Computed values

According to PET-OMat-S (machine-learned potential), Ru3RhN [Pm-3m] has a lowest q = 0 optical phonon frequency ν_opt (minus sign if imaginary) of -166.3 cm-1.
According to MACE-MPA-0+D3(BJ) (machine-learned potential), In2PSb [No. 115] (on the lattice of In2PAs) has a lowest q = 0 optical phonon frequency ν_opt (minus sign if imaginary) of 30.12 cm-1.